## film of tetragonal TiAl(001) on tetragonal Ba2ZrO4(001)
r2SCAN+rVV10 results
minimum atom–atom distance between film and substrate: 2.00 Å
interface dipole (ID): 4.44 eV

## Fm-3m ZrN(100) on Imma Ca3GeO(121)
r2SCAN+rVV10 results
minimum atom–atom distance between film and substrate: 2.49 Å
interface dipole (ID): 0.107 eV

## I4/mmm Y2BiO2(101) on Pnma Ca2Ge(001), fit 2
r2SCAN+rVV10 results
minimum atom–atom distance between film and substrate: 2.29 Å
interface dipole (ID): 0.719 eV

## film of orthorhombic PtSi(011) on cubic CsH(100)
r2SCAN+rVV10 results
minimum atom–atom distance between film and substrate: 1.52 Å
interface dipole (ID): 3.45 eV

## film of tetragonal Fe2B(001) on SiO2(001) (P41212)
r2SCAN+rVV10 results
minimum atom–atom distance between film and substrate: 1.40 Å
interface dipole (ID): -0.419 eV

## film of hexagonal CuS(0001) on L10 MnPt(110)
r2SCAN+rVV10 results
minimum atom–atom distance between film and substrate: 2.32 Å

## film of orthorhombic Cu3Ge(001) on trigonal Pr2O2S(01-11)
r2SCAN+rVV10 results
minimum atom–atom distance between film and substrate: 1.91 Å
interface dipole (ID): 1.04 eV

## film of cubic C(110) on orthorhombic BiInO3(010)
r2SCAN+rVV10 results
minimum atom–atom distance between film and substrate: 1.39 Å

## Fm-3m Cu(110) on Im-3 IrAs3(110)
r2SCAN+rVV10 results
minimum atom–atom distance between film and substrate: 2.38 Å
interface dipole (ID): -0.225 eV

## film of tetragonal TiH2(101) on rhombohedral CdCl2(0001)
r2SCAN+rVV10 results
minimum atom–atom distance between film and substrate: 2.84 Å
interface dipole (ID): 0.0145 eV

## Fddd TiSi2(010) on R-3m Sb2Te3(0001)
r2SCAN+rVV10 results
minimum atom–atom distance between film and substrate: 2.79 Å
interface dipole (ID): -0.0881 eV

## Fm-3m Rh(111) on Pnma BaCO3(100)
r2SCAN+rVV10 results
minimum atom–atom distance between film and substrate: 2.27 Å
interface dipole (ID): 1.45 eV

## film of tetragonal Sr2ZnN2(001) on cubic MgAl2O4(100)
r2SCAN+rVV10 results
minimum atom–atom distance between film and substrate: 1.87 Å

## I41md TaP(101) on P-4m2 CdZnTe2(100) [zincblende (110)], fit 2
r2SCAN+rVV10 results
minimum atom–atom distance between film and substrate: 2.52 Å
interface dipole (ID): 0.343 eV

## film of cubic SnF3(110) on cuprite Cu2O(110), lattice match 2
r2SCAN+rVV10 results
minimum atom–atom distance between film and substrate: 1.86 Å

## Im-3m V(100) on Pnma NdRhO3(001)
r2SCAN+rVV10 results
minimum atom–atom distance between film and substrate: 2.05 Å
interface dipole (ID): -0.647 eV